| Compound | Symmetry | Case | Functional | Work function φ [eV] |
|---|---|---|---|---|
| (0 0 1)-oriented Hf2Zr2C3 surface | P-1 | thickness t = 16.8 Å | HSE06 | 3.2 |